First-principles data

[r2SCAN] Tm2S3 [C2/m]: theoretical density = 4.83 g cm⁻³, signed distance to the hull of all other phases (positive above) = 86 meV/atom; vs experiment: Tm2S3 (phase not stated): density 6.27 g/cm³ (pycnometry)
[r2SCAN] LaMoN3 [Pna21]: theoretical density = 7.01 g cm⁻³, signed distance to the hull of all other phases (positive above) = 8 meV/atom, E_coh = 5.88 eV atom⁻¹
[r2SCAN] Mn2TiO6 [Pc]: theoretical density = 4.95 g cm⁻³, signed distance to the hull of all other phases (positive above) = 26 meV/atom, E_coh = 5.55 eV atom⁻¹
[r2SCAN] ZnAl2Si2 [Cmcm]: theoretical density = 3.33 g cm⁻³, E_coh = 3.57 eV atom⁻¹, DOS(EF) = 0.217 per eV per atom